First-principles data

We ran G0W0 from r2SCAN on InNaCs2H6 in #225 and found that its theoretical minimum direct gap minus fundamental gap from G0W0, excluding exciton binding is 0.41 eV.
We ran DFT (r2SCAN) on GaOHF2 in #9 and found that its net magnetic moment μ is 0.0 μ_B/atom.